DFT results

DFT-r2SCAN gives Si: silicon with 2 B and 1 N added, and 2 Si removed, in charge state −1, structure d6d95c an E − E_start of -0.79 eV.